* lone C ad-atom on Al(111): r2SCAN+rVV10 distance to the nearest Al atom (at its lowest site) 1.91 Å, height above the clean surface's outermost atom (at its lowest site) 0.09 Å, magnitude of its Hirshfeld spin moment (at its lowest site) 0.00 μB, energy in the hcp hollow less that in the fcc hollow -0.466 eV